{"compound": "aqueous H3PO4 attack on the Sn-O bond joining Sn(OH)3 and OZn(OH)(H2O)2 in a cluster model of an In/Ga/Zn/Sn oxide like IGZO or ITO", "system": "3 added explicit waters, c(etchant) = 1 mol/L, via initial addition of the new group to the metal", "method": "ωB97M-V/SMD//B3LYP-D4", "remark": "this method missed its lab check; includes the metal's uptake of water; the metal may hold too few waters; forms with a further bridge, which can be much lower, were left out", "electronic energy of the product complex relative to the separated reactants [kJ/mol]": -228.0}